At the r2SCAN+D3(BJ) level, C12H32N2S9 in C2 (remark: doubtful) shows a hole effective mass (harmonic mean over directions) of 8.500 m0.
At the DFT (LDA) level, PdCuAuIn in Pmmm shows a density of states within about 0.2 eV of the Fermi energy of 0.372 states/eV per atom and a ⟨vF⟩ of 7.508 10⁵ m/s.
At the HISS level, Ti4GaC2O in P-6m2 shows a calculated band-gap energy of 0.00 eV.
At the DFT (PBEsol) level, PbCo2Mg in P4/mmm (at the lattice parameters of MgCo2Sn) shows a transverse acoustic velocity vT in polycrystalline form of 2.661 km s⁻¹ and a ΘD (elastic) of 369.8 K.
At the DFT (PBEsol) level, Pd12VNb2 in I4/m shows a density of states within about 0.4 eV of the Fermi energy of 0.886 states/eV per atom.
At the r2SCAN+D3(BJ) level, MoV2Te6 in C2/m (uniaxial [100] strain of +0.75%) shows a calculated band-gap energy of 0.00 eV.
At the PBEsol+DMFT level, GaCo3Sc2 in R-3m shows a largest lasting magnetic moment of any d shell in the paramagnetic regime of 0.293 μ_B, a max. d-shell μ_inst of 1.450 μ_B and a mass enhancement m*/m of 1.419.
At the PBEsol+SOC level, Co5O8 in F-43m shows a net magnetic moment μ of 0.38 μ_B/atom.
At the DFT (r2SCAN) level, GaAl5B2N8 in P3m1 shows an electron effective mass m* of 0.42 m0.
According to r2SCAN+D3(BJ), C6H6In2F2O4 in P-1 (under 1 GPa pressure) has a cell length a of 5.190 Å, a unit cell dimension b of 5.217 Å, a unit-cell parameter c of 7.804 Å, a ρ of 3.331 g/cm^3, an average distance from each atom to its closest neighbor of 1.227 Å and a smallest first-neighbour distance of carbon of 1.084 Å.
At the DFT (PBEsol) level, MnU2 in P6/mmm shows a ρ of 18.47 g/cm^3, an average distance from each atom to its closest neighbor of 2.631 Å, a cell length a of 4.578 Å, a unit-cell parameter c of 2.631 Å and an average Mn-site bond length (14 nearest neighbors) of 2.906 Å.
According to DFT (PBEsol), Be2STe in I-42d (remark: doubtful) has an electron effective mass m* of 0.34 m0.
At the DFT (LDA) level, LiHfIrSn in F-43m shows a C44 of 115.0 GPa, a Voigt-Reuss-Hill Poisson ratio ν_VRH of 0.285, a longitudinal wave speed cL in a polycrystal of 4.646 km s⁻¹, a transverse acoustic velocity vT in polycrystalline form of 2.548 km s⁻¹ and a ΘD (elastic) of 336.5 K.
At the hybrid DFT (HSE06) level, Sn3In3Ir4 in P2/m shows a ΘD (elastic) of 270.1 K.
According to DFT (r2SCAN), Y4Ru2NiGa in R-3m (on the lattice of Sc4Ru2NiGa) has an average distance from each atom to its closest neighbor of 2.750 Å and an average Y-site bond length (14 nearest neighbors) of 2.976 Å.
According to DFT (r2SCAN), W3Ge in Pm-3n has a Voigt-Reuss-Hill Poisson ratio ν_VRH of 0.296, a longitudinal wave speed cL in a polycrystal of 5.233 km s⁻¹, a transverse acoustic velocity vT in polycrystalline form of 2.819 km s⁻¹ and a ΘD (elastic) of 377.1 K.
At the DFT (r2SCAN) level, Cd3SnSTe3 in P3m1 (biaxial ε∥ = -0.8%, (11-20) plane) shows a mean atomic volume of 33.7 Å3/atom.
According to rev-vdW-DF2, SnPb5S3Te3 in P3m1 (under uniaxial strain of +2.4% in the [0001] direction, other dimensions fixed) has a calculated minimum direct band gap of 0.621 eV.
According to DFT (PBEsol), Zr3SrBaO8 in Cm (remark: without LO-TO splitting) has a maximum zone-center phonon frequency (no LO-TO splitting) of 638 cm⁻¹.
According to DFT (r2SCAN), Al5Ga2P4As3 in R3m (at the lattice parameters of In2Al5P4As3) has an average distance from each atom to its closest neighbor of 2.444 Å and an average Ga-site bond length (4 nearest neighbors) of 2.465 Å.
According to hybrid DFT (HSE06), CdZnH4F8 in F222 has a formation energy from the elements of -1.94 eV/atom.
At the DFT (PBEsol) level, RhCo3Ni2 in Amm2 (-1.2% biaxial strain in the (001) plane) shows a mean atomic volume of 10.9 Å3/atom.
According to AM05, MoTaV4Zr2Ge4 in I4mm (at the lattice parameters of Zr2Ti4TaMoGe4) has a density of states within about 0.4 eV of the Fermi energy of 0.614 states/eV per atom.
According to MS-B86bl, Zr3TiS8 in R-3m (at 1 GPa) has a calculated minimum direct band gap of 0.594 eV.
According to hybrid DFT (HSE06), Sn2InPd3 in P-6m2 has a calculated band-gap energy of 0.00 eV.
At the hybrid DFT (HSE06) level, Sc4TeSe5 in C2 (uniaxial [100] strain of +1.2%) shows a largest Te–ligand distance in the first coordination shell of 2.889 Å and a strain averaged over the two transverse directions of -0.372 %.
According to PBEsol+D3, Cs2SiAsP in Ima2 has an electron effective mass m* of 0.49 m0.
According to DFT (PBEsol), HgAg2GeS2Te2 in Aem2 has a 50th-percentile optical transition energy of 2.467 eV.
At the rVV10 level, C5H4I2OS2 in C2/c (remark: without LO-TO splitting) shows a maximum zone-center phonon frequency (no LO-TO splitting) of 3105 cm⁻¹.
According to DFT (PBEsol), Pb3SeTe2 in I4/mmm has an absorption edge at α = 10 μm⁻¹ of 1.153 eV, a power reflection coefficient at 589 nm of 68.89 %, a refractive index at a wavelength of 589 nm of 5.511, an extinction coefficient at 589 nm of 5.336, a refractive index at a wavelength of 193 nm of 1.302 and an extinction coefficient at 193 nm of 1.780.
At the rVV10 level, VTiS2Se2 in P-3m1 (at the lattice parameters of HfVS2Se2) shows an average distance from each atom to its closest neighbor of 2.521 Å and an average Ti-site bond length (6 nearest neighbors) of 2.482 Å.
According to DFT (r2SCAN), Ag3Cd2PO6 in C2/m has an electron effective mass m* of 0.33 m0.